bare bixbyite In2O3(111), band of the In-O stretch of O bonded to In and Mo (2 modes per cell) at the reacting site after the step MoO2Cl2 → MoO2Cl* + Cl*, 1.8 nm² cell by r2SCAN+rVV10 (remark: other bonds also changed, which the equation doesn't show; noisy force constants; the product may have lower forms) → bond-parallel Cartesian force constant k∥ between the two bonded atoms 1.5 eV/Å²
amorphous In-Ga-Zn-O (In:Ga:Zn = 3:2:1), O atom (bonded to 3 In and 1 Zn; 3.46 Å from the defect) at an O vacancy (charge 0; the missing O was bonded to 2 In, 1 Ga and 1 Zn; nearest metals Ga at 1.5 Å, In at 2.1 Å, In at 2.6 Å, Zn at 2.9 Å and Zn at 3.0 Å) by DFT (r2SCAN) (remark: not checked against measurements; a learned potential made the glass; with the core hole its sign may differ) → initial-state O 1s core-level shift (CLS) from the mean O binding energy in the defect-free film -0.15 eV, O 1s binding energy shift in the initial-state approximation, relative to the same atom without the defect -0.21 eV
amorphous In-Ga-Zn-O (In:Ga:Zn = 1:1:2), O atom (neighbours Zn at 1.88 Å (which has 3 O), Zn at 1.99 Å (4 O), In at 2.25 Å (6 O), In at 2.53 Å (5 O); 2.4 Å from the defect) at an O vacancy (charge +2; the missing O was bonded to 1 Ga and 3 Zn; nearest metals Zn at 2.1 Å, Zn at 2.3 Å, Ga at 2.9 Å, Zn at 2.9 Å and Zn at 3.4 Å), 1 eV line broadening, absolute energy scale set by the measured peak of ZnO by r2SCAN with a full core hole (remark: such values missed their lab check; a learned potential made the glass) → O K-edge XANES onset energy at σ = 0.25 Mb 531.72 eV, O K-edge XAS intensity-weighted average energy (IWAE, 528–548 eV) 538.11 eV, O K-edge XAS peak position (1st of 3 peaks) 533.2 eV, hν at the 2nd of 3 O K-edge absorption maxima 537.4 eV, energy position of peak 3 of 3 in the O K-edge absorption spectrum 542.2 eV
transition state for the gas-phase protolysis reaction Ti(NH2)I3 + NH3 → Ti(NH2)2I2 + HI, on the S = 0 spin surface by ωB97X-D3(BJ) → bond-forming H···I distance 1.76 angstrom, Mayer bond order (MBO) of the H–I bond being formed 0.75
amorphous In-Ga-Zn oxide (In:Ga:Zn = 3:1:1), In atom (bonded to 5 O; 3.91 Å from the defect) at interstitial H (charge -1; as H on metal; nearest metals In at 1.8 Å, In at 1.9 Å, In at 3.1 Å, In at 3.3 Å and Ga at 3.4 Å) by DFT (r2SCAN) (remark: not checked against measurements; a learned potential made the glass; usually not the lowest form at this charge; without the cell's charged background, about 0.2 eV higher per unit of positive charge; with the core hole its sign may differ) → initial-state In 1s core-level shift (CLS) from the mean In binding energy in the defect-free film -0.32 eV, In 1s binding energy shift in the initial-state approximation, relative to the same atom without the defect -0.27 eV
α-AlF3(01-12) at its fivefold site, ligand transfer F* + AlCl(CH3)2 → Cl* + AlF(CH3)2, which hands Cl to a top Al atom (originally bonded to 5 F; already with 1 Cl in place of as many F), 1.92 nm² cell by r2SCAN+rVV10 (remark: not checked against measurements) → energy of the most strongly bound state found relative to the separated reactants -2.74 eV
(La, Ce)-codoped Hf0.5Zr0.5O2 in the antipolar Pbca structure (6.25% and 3.12% cation substitution, respectively, with compensating vacancies at 1.56% of O sites), cell and ions relaxed to zero stress, single Zr15Hf14La2CeO63 SQS cell by DFT (LDA) (remark: not checked against measurements) → smallest pseudocubic lattice constant 5.012 angstrom, intermediate edge length of the pseudocubic cell 5.085 angstrom, longest pseudocubic lattice parameter 5.224 angstrom
breakdown of W(CO)4 already adsorbed on tungsten (110) into W(CO)3* and CO* by RPBE//rev-vdW-DF2 (remark: this method puts whole depositions too far uphill; a ligand is bound by another atom than usual) → reaction energy E_rxn, non-interacting separate adsorbates -0.21 eV
PdSi [No. 62], cleavage on the (101) plane, MnP structure, setting with c > a > b, interlayer spacing 0.85 Å at the cut, Si termination on both surfaces by DFT (r2SCAN) → rigid-body separation energy E_sep at a crack opening of 0.15 Å 0.107 J m⁻², rigid-body separation energy E_sep at a crack opening of 0.3 Å 0.365 J m⁻², rigid-body separation energy E_sep at a crack opening of 0.45 Å 0.703 J m⁻², rigid-body separation energy E_sep at a crack opening of 0.6 Å 1.072 J m⁻², rigid-body separation energy E_sep at a crack opening of 0.8 Å 1.556 J m⁻², rigid-body separation energy E_sep at a crack opening of 1.05 Å 2.065 J m⁻²
the reaction Mo(CH2CHCH2)4* → Mo(CH2CHCH2)3* + CH2CHCH2* on Mo(110) precovered with 11.4 H per nm², 1.75 nm² cell by RPBE//rev-vdW-DF2 (remark: any barrier to entering the layer is left out) → transition-state energy relative to the gas-phase reactant 1.66 eV
Zn single atom + V_Te(top) in free-standing 1H-MoTe2 monolayer, adsorption site on approach from below by r2SCAN+rVV10 → net Bader charge of Zn 0.04 e, Hirshfeld magnetic moment of Zn 0.00 μB, spin moment of the whole cell (N↑ − N↓) 0.0 μB, nearest-neighbour Zn–Te distance 3.45 angstrom
an N vacancy with added F near the interface of Al2SiO5 on GaN(0001), 0.8 Å into the GaN from interface 2, the N face, (000-1), of GaN against Al2SiO5 by hybrid DFT (HSE06) (remark: one site in one model; includes a wider rearrangement of the stack; not checked against measurements) → E_bind of F (isolated-atom reference, positive = stable against loss of the atom), same charge +2 with and without the atom 6.19 eV, E_bind of F (isolated-atom reference, positive = stable against loss of the atom), same charge +1 with and without the atom 3.25 eV, energy cost of removing the bound F as a free atom with the Fermi energy at the valence band edge Ev of GaN 5.39 eV, F binding energy relative to the gas-phase atom (positive when bound, EF midway between the VBM and CBM of GaN) 5.29 eV
an extra Ir atom in amorphous silicon oxycarbide with 9% C and no H, charge +1, mean over cells by DD-PBE0 on r2SCAN geometries (remark: not checked against measurements; the glass is a bond-switching model) → activation barrier for moving 10 Å from the ground-state site 3.86 eV
amorphous InGaZnO4 with a surface OH density of 6.9 nm⁻², band of the antisymmetric C-H stretch of CH2 bonded to C and O (3 modes per cell) at the reacting site after the step O-H* + Si(OEt)4 → O-Si(OEt)3* + EtOH, 1.2 nm² surface cell by r2SCAN+rVV10 (remark: such values missed their lab check in r2SCAN+rVV10; one small patch, and a learned potential made the glass; the product may have lower forms) → harmonic wavenumber of the lowest mode in the band 3043 cm^-1, highest harmonic frequency in the band 3057 cm^-1
Li+P co-substituted GaN in the zinc blende structure (cation site fractions: Li 8.33%, P 8.33%), cell and ions relaxed to zero stress, single Ga40Li4P4N48 SQS cell by r2SCAN+rVV10 → V per cation 22.08 Å^3
polar Pca21 HfO2 containing 6.25 La atoms per 100 cation sites and 1.56 compensating vacancies per 100 O sites (dopants successively filling adjacent cation sheets normal to [001]), stress-free Hf30La2O63 cell, monodomain, 1 = long axis, 3 = polarization direction with fluorite as the nonpolar reference by DFT (PBEsol) (remark: not checked against measurements) → piezoelectric strain coefficient d33 -2.5 pm/V, piezoelectric strain coefficient d31 -2.8 pm/V, piezoelectric strain coefficient d32 -2.2 pm/V, piezoelectric strain coefficient d15 -2.9 pm/V, piezoelectric strain coefficient d24 7.8 pm/V, piezoelectric strain coefficient d33,f of a laterally clamped film, along c -4.10 pm/V